DFT results

ScZrBe2Si2 (space group P-3m1, trigonal) by r²SCAN => ΔE_f -0.70 eV per atom
Be3CdPo4 (space group I-42m), interstitial H by r²SCAN+rVV10, against HSE06's band edges => position of the defect's donor level below E_CBM 1.39 eV, acceptor ionization energy ΔE_A from the valence band edge 0.29 eV, trap depth of the deepest defect level, relative to the nearest band edge 0.29 eV, formation energy of interstitial H⁺ with the Fermi level at the valence band maximum 1.48 eV